Computed values

compound	space group	system	method	remark	unrelaxed E_form [eV]
Th3Au3Pb4	I-43d	neutral Pb vacancy, Pb-rich	r2SCAN	ends as Au on Pb's site beside a vacancy of Au	1.89